DFT results

WC predicts that GeBiSbSe4 (I-4m2) has a formation energy of -0.21 eV/atom.

DFT-PBE predicts that hexagonal As1 Hg2 K2 Sb1 (P6̄m2) has a formation energy of -0.35 eV/atom.